alpha-Mg2C3 by r²SCAN => formation energy 0.1 eV/atom [experiment: formation enthalpy 79.5 kJ/mol (298 K)]
tetragonal NbCo2 (space group P4/mmm, No. 123), j: 0.44, double counting: fixed, bands: r2scan, kelvin: 600 by r²SCAN+DMFT at 600 K with J = 0.44 eV and a fixed double counting, paramagnetic => calculated paramagnetic-phase band gap from dynamical mean-field theory 0.0 eV, maximum persistent local magnetic moment along one axis in the paramagnetic state (DMFT) 0.72 μB, highest DMFT-calculated instantaneous local moment along the quantization axis 1.72 μB [experiment: NbCo2 (MgCu2 type, Fd-3m): band gap 0 eV (a metal, no gap)]
AuCrTiMoO6 (space group Pmmm) by r²SCAN+U => calculated minimum direct energy gap 0.57 eV
monoclinic Rb4PtC2I2 (space group C2/m, No. 12) by r²SCAN+rVV10 => shear elastic modulus 9 GPa, Young's modulus 22 GPa
cubic Fe8CoRuRh6 (space group Pm-3m, No. 221), (1 1 0) surface by r²SCAN => surface formation energy 2.2 J/m2
V2O5 (space group C2/m) by G0W0 from r²SCAN => calculated spin-orbit-corrected G0W0 minimum direct gap 2.93 eV, calculated difference between the direct and fundamental band gaps (G0W0+SOC) 0.00 eV
orthorhombic KCaAl2F9 (space group C2221, No. 20) by HSE => calculated bandgap 9.8 eV
monoclinic Ti2B2O7 (space group C2/m, No. 12), (1 1 -1) surface by r²SCAN => ionization potential (IP) 7.3 eV
triclinic Li(CF4)3(PF6) (space group P-1, No. 2) by r²SCAN+rVV10 => formation energy -2.3 eV/atom
trigonal LaHf4Mo2 (space group P3, No. 143) by PET-MAD, harmonic, on a structure that the potential relaxed and DFT didn't => lowest Γ-point optical phonon frequency from a machine-learned potential (negative if imaginary) -34 cm^-1, ML-potential frequency of the top Gamma-point phonon excluding the LO shift 302 cm^-1, lowest cell-doubling zone-boundary phonon frequency (MLIP, imaginary modes shown as negative) -34 cm^-1, wavenumber of the largest imaginary mode from a machine-learned force field (written as negative, 0 if absent) -34 cm^-1, highest phonon frequency from a machine-learned interatomic potential 302 cm^-1
orthorhombic La2HfO2(AsO4)2 (space group Pbcn, No. 60), without spin polarization by r²SCAN+rVV10 => ρ 6.56 g/cc, cohesion energy 6.19 eV/atom
monoclinic CaMn2Fe14O24 (space group Cm, No. 8) by r²SCAN+U => bulk modulus B 152 GPa
monoclinic Ca2CoFe2N3 (space group C2/c, No. 15) by r²SCAN => V/N 14 Å³/atom
K3Al2Bi3 (space group Cmcm) by the learned potential PET-MAD, at its own relaxed structure and not DFT's => MLIP-relaxed volume 36.78 Å³/atom, formation energy from a machine learning potential at its own optimized geometries -0.412 eV/atom, machine-learned force field energy above the hull of competing phases at MLFF-optimised geometries -26 meV/atom
orthorhombic Mg3W5Ag2 (space group Imma, No. 74) by r²SCAN => net spin moment 0.0 Bohr magnetons per atom
cubic Ti3Ni8Zn5 (space group Pm-3m, No. 221) by r²SCAN => ρ 8.05 g/cc, cohesion energy 4.02 eV/atom, total density of states (TDOS) at EF 0.737 per eV per atom
monoclinic IrTeF7 (space group P21/m, No. 11) by r²SCAN+rVV10 => V/N 16 Å³/atom
monoclinic CuGaCrO4 (space group C2/c, No. 15) by r²SCAN+U => net spin moment 0.3 Bohr magnetons per atom
Rb3CaY3Te7 (space group P3m1), species: Te, start: crystal by BEEF-vdW (remark: the crystal is unstable) => energy of decomposition releasing solid tellurium 2.64 eV per Te atom
tetragonal Sc2MoN (space group P4mm, No. 99) by r²SCAN => net spin moment 0.0 Bohr magnetons per atom
triclinic InNbWN4 (space group P-1, No. 2) by r²SCAN => formation energy -0.5 eV/atom
CuSnO3 (space group P21) by r²SCAN+rVV10 => net spin moment 0.0 Bohr magnetons per atom
hexagonal YNiSi (space group P-6m2, No. 187) by r²SCAN => V/N 18 Å³/atom
orthorhombic Bi3RuO7 (space group C2221, No. 20) by HSE => calculated minimum direct energy gap 1.10 eV